DFT results

We ran r2SCAN on CaEuPd4Tl2 in #187 and found that its mean atoms-in-molecules (AIM) charge on Ca is 1.40 e, its mean atoms-in-molecules (AIM) charge on Eu is 1.35 e, its mean atoms-in-molecules (AIM) charge on Pd is -0.69 e and its mean atoms-in-molecules (AIM) charge on Tl is 0.01 e.